Relaxed structures from a DFT study of the etch step (*C)2(*CH)CH + H(g) → (*C)2CH2 + *CH• (H• breaking the C-C dimer bond) on diamond(100)-(2×1), with one H on each dimer atom

They can include metastable forms and reference structures, such as a clean host or a free molecule. Learned potentials proposed many of the starting structures, and made any amorphous part.

A slab (C128H33, net moment 1 μB), relaxed in r2SCAN+rVV10 with the first 64 atoms held:
161
Lattice="10.0616 0 0 0 10.0616 0 0 0 22.5" pbc="T T F"
H 0 0.053 6
H 2.515 0.054 6
H 5.031 0.055 6
H 7.546 0.054 6
H 0 2.539 6.028
H 2.516 2.54 6.028
H 5.031 2.541 6.029
H 7.546 2.54 6.028
H 0 5.085 6
H 2.516 5.085 6
H 5.031 5.085 6.001
H 7.546 5.085 6
H 0 7.57 6.028
H 2.517 7.57 6.029
H 5.031 7.57 6.028
H 7.544 7.57 6.029
C 0 0.473 7.012
C 2.515 0.473 7.012
C 5.031 0.474 7.012
C 7.546 0.473 7.012
C 0 2.096 7.029
C 2.515 2.097 7.029
C 5.031 2.097 7.03
C 7.546 2.097 7.029
C 0 5.504 7.012
C 2.515 5.504 7.012
C 5.031 5.504 7.012
C 7.546 5.504 7.012
C 0 7.127 7.03
C 2.516 7.127 7.03
C 5.031 7.127 7.029
C 7.546 7.127 7.03
C 1.258 0.11 7.818
C 3.773 0.11 7.818
C 6.288 0.11 7.818
C 8.804 0.11 7.818
C 1.258 2.446 7.843
C 3.773 2.446 7.844
C 6.289 2.446 7.844
C 8.804 2.446 7.843
C 1.258 5.141 7.818
C 3.773 5.141 7.819
C 6.288 5.141 7.819
C 8.804 5.141 7.818
C 1.258 7.477 7.843
C 3.774 7.477 7.843
C 6.288 7.477 7.843
C 8.804 7.477 7.843
C 1.258 3.808 8.638
C 3.773 3.808 8.638
C 6.289 3.808 8.638
C 8.804 3.808 8.638
C 1.258 8.839 8.638
C 3.773 8.839 8.638
C 6.288 8.839 8.638
C 8.804 8.839 8.638
C 1.258 1.258 8.823
C 3.773 1.258 8.823
C 6.288 1.258 8.823
C 8.804 1.258 8.823
C 1.258 6.289 8.823
C 3.773 6.289 8.824
C 6.288 6.289 8.824
C 8.804 6.289 8.823
C 0 3.809 9.563
C 2.515 3.809 9.563
C 5.031 3.809 9.563
C 7.546 3.809 9.563
C 0 8.839 9.563
C 2.516 8.839 9.563
C 5.031 8.839 9.563
C 7.546 8.839 9.563
C 0 1.261 9.675
C 2.515 1.261 9.675
C 5.031 1.261 9.675
C 7.546 1.261 9.675
C 0 6.292 9.675
C 2.515 6.292 9.675
C 5.031 6.291 9.675
C 7.546 6.292 9.675
C 0 2.556 10.457
C 2.515 2.556 10.457
C 5.031 2.556 10.457
C 7.546 2.556 10.456
C 0 7.587 10.457
C 2.515 7.587 10.457
C 5.031 7.587 10.457
C 7.546 7.587 10.457
C 0 0.008 10.568
C 2.515 0.008 10.569
C 5.031 0.008 10.569
C 7.546 0.008 10.568
C 0 5.039 10.569
C 2.515 5.039 10.569
C 5.031 5.039 10.569
C 7.546 5.039 10.569
C 1.258 2.558 11.308
C 3.773 2.558 11.308
C 6.289 2.559 11.308
C 8.804 2.559 11.308
C 1.258 7.589 11.308
C 3.773 7.589 11.308
C 6.288 7.589 11.308
C 8.804 7.589 11.308
C 1.258 0.009 11.494
C 3.773 0.009 11.494
C 6.289 0.009 11.494
C 8.804 0.009 11.494
C 1.258 5.04 11.494
C 3.773 5.04 11.494
C 6.289 5.04 11.494
C 8.804 5.04 11.494
C 1.258 1.371 12.289
C 3.773 1.371 12.289
C 6.288 1.37 12.289
C 8.804 1.371 12.288
C 1.258 3.707 12.313
C 3.773 3.707 12.313
C 6.288 3.707 12.313
C 8.804 3.707 12.313
C 1.258 6.402 12.289
C 3.773 6.402 12.289
C 6.288 6.402 12.289
C 8.804 6.402 12.289
C 1.258 8.738 12.313
C 3.773 8.738 12.313
C 6.289 8.738 12.313
C 8.804 8.738 12.313
C 0 1.721 13.103
C 2.515 1.721 13.103
C 5.031 1.721 13.103
C 7.546 1.723 13.097
C 0 3.344 13.12
C 2.515 3.344 13.12
C 5.031 3.344 13.12
C 7.546 3.344 13.119
C 0 6.753 13.103
C 2.515 6.752 13.103
C 5.031 6.752 13.103
C 7.546 6.752 13.102
C 0 8.376 13.12
C 2.515 8.375 13.12
C 5.031 8.375 13.12
C 7.546 8.375 13.118
H 2.515 1.281 14.105
H 5.033 1.28 14.105
H 7.549 1.279 14.106
H 10.058 1.28 14.105
H 0 3.763 14.131
H 2.515 3.763 14.131
H 5.031 3.763 14.131
H 7.546 3.761 14.132
H 0 6.312 14.105
H 2.515 6.312 14.105
H 5.031 6.312 14.105
H 7.546 6.312 14.105
H 2.515 8.794 14.131
H 5.032 8.795 14.131
H 7.547 8.796 14.13
H 10.059 8.795 14.131
H 7.689 0.285 15.665

A slab (C128H33, net moment 1 μB), relaxed in r2SCAN+rVV10 with the first 64 atoms held:
161
Lattice="10.0616 0 0 0 10.0616 0 0 0 22.5" pbc="T T F"
H 0 0.053 6
H 2.515 0.054 6
H 5.031 0.055 6
H 7.546 0.054 6
H 0 2.539 6.028
H 2.516 2.54 6.028
H 5.031 2.541 6.029
H 7.546 2.54 6.028
H 0 5.085 6
H 2.516 5.085 6
H 5.031 5.085 6.001
H 7.546 5.085 6
H 0 7.57 6.028
H 2.517 7.57 6.029
H 5.031 7.57 6.028
H 7.544 7.57 6.029
C 0 0.473 7.012
C 2.515 0.473 7.012
C 5.031 0.474 7.012
C 7.546 0.473 7.012
C 0 2.096 7.029
C 2.515 2.097 7.029
C 5.031 2.097 7.03
C 7.546 2.097 7.029
C 0 5.504 7.012
C 2.515 5.504 7.012
C 5.031 5.504 7.012
C 7.546 5.504 7.012
C 0 7.127 7.03
C 2.516 7.127 7.03
C 5.031 7.127 7.029
C 7.546 7.127 7.03
C 1.258 0.11 7.818
C 3.773 0.11 7.818
C 6.288 0.11 7.818
C 8.804 0.11 7.818
C 1.258 2.446 7.843
C 3.773 2.446 7.844
C 6.289 2.446 7.844
C 8.804 2.446 7.843
C 1.258 5.141 7.818
C 3.773 5.141 7.819
C 6.288 5.141 7.819
C 8.804 5.141 7.818
C 1.258 7.477 7.843
C 3.774 7.477 7.843
C 6.288 7.477 7.843
C 8.804 7.477 7.843
C 1.258 3.808 8.638
C 3.773 3.808 8.638
C 6.289 3.808 8.638
C 8.804 3.808 8.638
C 1.258 8.839 8.638
C 3.773 8.839 8.638
C 6.288 8.839 8.638
C 8.804 8.839 8.638
C 1.258 1.258 8.823
C 3.773 1.258 8.823
C 6.288 1.258 8.823
C 8.804 1.258 8.823
C 1.258 6.289 8.823
C 3.773 6.289 8.824
C 6.288 6.289 8.824
C 8.804 6.289 8.823
C 0 3.809 9.563
C 2.515 3.809 9.563
C 5.031 3.809 9.563
C 7.546 3.809 9.563
C 0 8.84 9.563
C 2.516 8.839 9.563
C 5.031 8.84 9.563
C 7.546 8.84 9.563
C 0 1.261 9.675
C 2.515 1.261 9.675
C 5.031 1.261 9.675
C 7.546 1.261 9.675
C 0 6.292 9.675
C 2.515 6.292 9.675
C 5.031 6.291 9.675
C 7.546 6.292 9.675
C 0 2.556 10.457
C 2.515 2.556 10.457
C 5.031 2.556 10.457
C 7.546 2.556 10.457
C 0 7.587 10.457
C 2.515 7.587 10.457
C 5.031 7.587 10.457
C 7.546 7.587 10.456
C 0 0.008 10.569
C 2.515 0.008 10.569
C 5.031 0.009 10.568
C 7.546 0.009 10.568
C 0 5.039 10.569
C 2.515 5.039 10.569
C 5.031 5.039 10.569
C 7.546 5.039 10.569
C 1.258 2.558 11.308
C 3.773 2.558 11.308
C 6.289 2.558 11.308
C 8.804 2.558 11.308
C 1.258 7.589 11.308
C 3.773 7.589 11.308
C 6.289 7.589 11.307
C 8.804 7.589 11.308
C 1.258 0.009 11.494
C 3.773 0.009 11.494
C 6.289 0.009 11.494
C 8.804 0.009 11.494
C 1.258 5.04 11.494
C 3.773 5.039 11.494
C 6.289 5.039 11.494
C 8.804 5.04 11.494
C 1.258 1.371 12.289
C 3.773 1.371 12.289
C 6.289 1.371 12.289
C 8.804 1.371 12.289
C 1.258 3.707 12.313
C 3.773 3.707 12.313
C 6.289 3.707 12.313
C 8.804 3.707 12.313
C 1.257 6.402 12.289
C 3.773 6.402 12.289
C 6.289 6.402 12.288
C 8.804 6.402 12.289
C 1.258 8.738 12.313
C 3.773 8.738 12.313
C 6.289 8.738 12.312
C 8.804 8.738 12.313
C 0 1.721 13.103
C 2.515 1.721 13.103
C 5.031 1.721 13.103
C 7.546 1.721 13.102
C 0 3.344 13.12
C 2.515 3.344 13.12
C 5.031 3.344 13.12
C 7.546 3.345 13.12
C 0 6.752 13.103
C 2.515 6.752 13.103
C 5.031 6.753 13.101
C 7.546 6.753 13.101
C 0 8.375 13.12
C 2.516 8.375 13.12
C 5.031 8.375 13.118
C 7.546 8.375 13.118
H 0 1.28 14.105
H 2.515 1.28 14.105
H 5.031 1.28 14.105
H 7.546 1.28 14.105
H 0 3.763 14.131
H 2.515 3.763 14.131
H 5.031 3.764 14.131
H 7.546 3.764 14.131
H 2.516 6.311 14.105
H 5.033 6.313 14.105
H 7.544 6.313 14.105
H 10.06 6.312 14.105
H -0.001 8.794 14.131
H 2.517 8.794 14.131
H 5.033 8.793 14.13
H 7.544 8.794 14.131
H 6.338 7.563 15.815

A slab (C128H33, net moment 1 μB), relaxed in r2SCAN+rVV10 with the first 64 atoms held:
161
Lattice="10.0616 0 0 0 10.0616 0 0 0 22.5" pbc="T T F"
H 0 0.053 6
H 2.515 0.054 6
H 5.031 0.055 6
H 7.546 0.054 6
H 0 2.539 6.028
H 2.516 2.54 6.028
H 5.031 2.541 6.029
H 7.546 2.54 6.028
H 0 5.085 6
H 2.516 5.085 6
H 5.031 5.085 6.001
H 7.546 5.085 6
H 0 7.57 6.028
H 2.517 7.57 6.029
H 5.031 7.57 6.028
H 7.544 7.57 6.029
C 0 0.473 7.012
C 2.515 0.473 7.012
C 5.031 0.474 7.012
C 7.546 0.473 7.012
C 0 2.096 7.029
C 2.515 2.097 7.029
C 5.031 2.097 7.03
C 7.546 2.097 7.029
C 0 5.504 7.012
C 2.515 5.504 7.012
C 5.031 5.504 7.012
C 7.546 5.504 7.012
C 0 7.127 7.03
C 2.516 7.127 7.03
C 5.031 7.127 7.029
C 7.546 7.127 7.03
C 1.258 0.11 7.818
C 3.773 0.11 7.818
C 6.288 0.11 7.818
C 8.804 0.11 7.818
C 1.258 2.446 7.843
C 3.773 2.446 7.844
C 6.289 2.446 7.844
C 8.804 2.446 7.843
C 1.258 5.141 7.818
C 3.773 5.141 7.819
C 6.288 5.141 7.819
C 8.804 5.141 7.818
C 1.258 7.477 7.843
C 3.774 7.477 7.843
C 6.288 7.477 7.843
C 8.804 7.477 7.843
C 1.258 3.808 8.638
C 3.773 3.808 8.638
C 6.289 3.808 8.638
C 8.804 3.808 8.638
C 1.258 8.839 8.638
C 3.773 8.839 8.638
C 6.288 8.839 8.638
C 8.804 8.839 8.638
C 1.258 1.258 8.823
C 3.773 1.258 8.823
C 6.288 1.258 8.823
C 8.804 1.258 8.823
C 1.258 6.289 8.823
C 3.773 6.289 8.824
C 6.288 6.289 8.824
C 8.804 6.289 8.823
C 0.005 3.807 9.556
C 2.515 3.809 9.563
C 5.026 3.807 9.556
C 7.546 3.807 9.557
C 2.516 8.839 9.565
C 5.036 8.837 9.57
C 7.546 8.838 9.569
C 10.057 8.837 9.57
C 0.003 1.262 9.67
C 2.515 1.26 9.675
C 5.027 1.262 9.67
C 7.546 1.261 9.671
C 2.515 6.292 9.676
C 5.034 6.294 9.68
C 7.546 6.292 9.678
C 10.058 6.294 9.679
C 0.004 2.555 10.45
C 2.515 2.556 10.455
C 5.027 2.555 10.45
C 7.546 2.555 10.45
C 2.515 7.586 10.46
C 5.045 7.585 10.481
C 7.546 7.584 10.477
C 10.047 7.585 10.481
C 0.004 0.013 10.562
C 2.515 0.008 10.57
C 5.027 0.013 10.562
C 7.546 0.011 10.564
C 0.008 5.032 10.554
C 2.515 5.04 10.569
C 5.023 5.032 10.554
C 7.546 5.034 10.556
C 1.259 2.558 11.306
C 3.772 2.558 11.306
C 6.285 2.558 11.298
C 8.808 2.558 11.298
C 1.254 7.588 11.316
C 3.777 7.588 11.316
C 6.326 7.588 11.361
C 8.766 7.588 11.361
C 1.258 0.009 11.494
C 3.773 0.009 11.494
C 6.273 0.021 11.478
C 8.819 0.021 11.478
C 1.259 5.039 11.491
C 3.772 5.039 11.492
C 6.266 5.02 11.461
C 8.826 5.02 11.461
C 1.258 1.372 12.288
C 3.773 1.372 12.288
C 6.285 1.379 12.281
C 8.808 1.379 12.281
C 1.259 3.708 12.309
C 3.772 3.708 12.309
C 6.282 3.708 12.291
C 8.811 3.708 12.291
C 1.255 6.4 12.294
C 3.775 6.4 12.294
C 6.292 6.351 12.31
C 8.8 6.351 12.31
C 1.257 8.737 12.318
C 3.774 8.737 12.318
C 6.293 8.782 12.333
C 8.8 8.782 12.333
C 0 1.726 13.098
C 2.515 1.723 13.101
C 5.031 1.726 13.098
C 7.546 1.756 13.086
C 2.515 3.345 13.117
C 5.032 3.348 13.111
C 10.061 3.348 13.111
C 7.546 3.358 13.088
C 7.546 6.261 13.099
C 5.035 6.745 13.116
C 10.058 6.745 13.115
C 2.515 6.75 13.106
C 2.515 8.375 13.124
C 5.033 8.381 13.13
C 10.059 8.381 13.13
C 7.546 8.83 13.206
H 7.546 9.734 13.804
H 7.546 8.02 13.935
H 2.515 1.282 14.104
H 5.035 1.286 14.101
H 10.057 1.286 14.101
H 7.546 1.384 14.112
H 2.515 3.766 14.128
H 5.04 3.772 14.12
H 7.546 3.763 14.102
H 10.053 3.772 14.12
H 7.546 5.939 14.134
H 0.016 6.314 14.122
H 2.515 6.31 14.109
H 5.015 6.314 14.122
H 0.015 8.791 14.144
H 2.515 8.793 14.135
H 5.016 8.791 14.145

A slab (C128H33, net moment 1 μB), relaxed in r2SCAN+rVV10 with the first 64 atoms held:
161
Lattice="10.0616 0 0 0 10.0616 0 0 0 22.5" pbc="T T F"
H 0 0.053 6
H 2.515 0.054 6
H 5.031 0.055 6
H 7.546 0.054 6
H 0 2.539 6.028
H 2.516 2.54 6.028
H 5.031 2.541 6.029
H 7.546 2.54 6.028
H 0 5.085 6
H 2.516 5.085 6
H 5.031 5.085 6.001
H 7.546 5.085 6
H 0 7.57 6.028
H 2.517 7.57 6.029
H 5.031 7.57 6.028
H 7.544 7.57 6.029
C 0 0.473 7.012
C 2.515 0.473 7.012
C 5.031 0.474 7.012
C 7.546 0.473 7.012
C 0 2.096 7.029
C 2.515 2.097 7.029
C 5.031 2.097 7.03
C 7.546 2.097 7.029
C 0 5.504 7.012
C 2.515 5.504 7.012
C 5.031 5.504 7.012
C 7.546 5.504 7.012
C 0 7.127 7.03
C 2.516 7.127 7.03
C 5.031 7.127 7.029
C 7.546 7.127 7.03
C 1.258 0.11 7.818
C 3.773 0.11 7.818
C 6.288 0.11 7.818
C 8.804 0.11 7.818
C 1.258 2.446 7.843
C 3.773 2.446 7.844
C 6.289 2.446 7.844
C 8.804 2.446 7.843
C 1.258 5.141 7.818
C 3.773 5.141 7.819
C 6.288 5.141 7.819
C 8.804 5.141 7.818
C 1.258 7.477 7.843
C 3.774 7.477 7.843
C 6.288 7.477 7.843
C 8.804 7.477 7.843
C 1.258 3.808 8.638
C 3.773 3.808 8.638
C 6.289 3.808 8.638
C 8.804 3.808 8.638
C 1.258 8.839 8.638
C 3.773 8.839 8.638
C 6.288 8.839 8.638
C 8.804 8.839 8.638
C 1.258 1.258 8.823
C 3.773 1.258 8.823
C 6.288 1.258 8.823
C 8.804 1.258 8.823
C 1.258 6.289 8.823
C 3.773 6.289 8.824
C 6.288 6.289 8.824
C 8.804 6.289 8.823
C 0.005 3.807 9.556
C 2.515 3.809 9.563
C 5.026 3.807 9.556
C 7.546 3.807 9.557
C 2.516 8.839 9.565
C 5.036 8.837 9.57
C 7.546 8.838 9.569
C 10.057 8.837 9.57
C 0.003 1.262 9.67
C 2.516 1.26 9.675
C 5.027 1.261 9.67
C 7.546 1.261 9.671
C 2.515 6.292 9.676
C 5.034 6.294 9.68
C 7.546 6.293 9.678
C 10.058 6.294 9.679
C 0.004 2.555 10.45
C 2.515 2.556 10.455
C 5.027 2.555 10.45
C 7.546 2.555 10.45
C 2.516 7.586 10.46
C 5.045 7.585 10.481
C 7.546 7.584 10.477
C 10.047 7.585 10.481
C 0.004 0.013 10.562
C 2.516 0.008 10.57
C 5.027 0.013 10.562
C 7.546 0.011 10.564
C 0.007 5.032 10.554
C 2.515 5.04 10.569
C 5.023 5.032 10.554
C 7.546 5.034 10.556
C 1.259 2.558 11.306
C 3.772 2.558 11.306
C 6.284 2.558 11.298
C 8.808 2.558 11.298
C 1.254 7.588 11.316
C 3.777 7.588 11.316
C 6.326 7.588 11.361
C 8.766 7.588 11.361
C 1.258 0.009 11.494
C 3.773 0.009 11.494
C 6.273 0.021 11.478
C 8.819 0.021 11.478
C 1.259 5.039 11.491
C 3.772 5.039 11.491
C 6.266 5.02 11.461
C 8.826 5.02 11.461
C 1.258 1.372 12.288
C 3.773 1.372 12.288
C 6.285 1.379 12.281
C 8.808 1.379 12.281
C 1.259 3.708 12.309
C 3.772 3.708 12.31
C 6.282 3.708 12.291
C 8.811 3.708 12.291
C 1.256 6.4 12.294
C 3.775 6.4 12.294
C 6.292 6.351 12.31
C 8.8 6.351 12.31
C 1.256 8.738 12.318
C 3.774 8.737 12.318
C 6.293 8.782 12.333
C 8.8 8.782 12.333
C 0 1.726 13.098
C 2.515 1.723 13.101
C 5.031 1.726 13.098
C 7.546 1.756 13.086
C 2.515 3.345 13.117
C 5.032 3.348 13.111
C 10.06 3.348 13.111
C 7.546 3.358 13.088
C 7.546 6.26 13.099
C 5.035 6.745 13.116
C 10.058 6.745 13.115
C 2.515 6.75 13.106
C 2.515 8.375 13.124
C 5.033 8.381 13.13
C 10.059 8.381 13.13
C 7.546 8.829 13.206
H 7.546 9.731 13.808
H 7.546 8.015 13.931
H 2.515 1.282 14.104
H 5.035 1.286 14.101
H 10.057 1.286 14.101
H 7.546 1.384 14.112
H 2.515 3.766 14.128
H 5.04 3.772 14.12
H 7.546 3.764 14.102
H 10.052 3.772 14.12
H 7.547 5.944 14.136
H 0.016 6.314 14.122
H 2.515 6.31 14.109
H 5.015 6.315 14.122
H 0.015 8.791 14.144
H 2.516 8.793 14.135
H 5.016 8.791 14.145
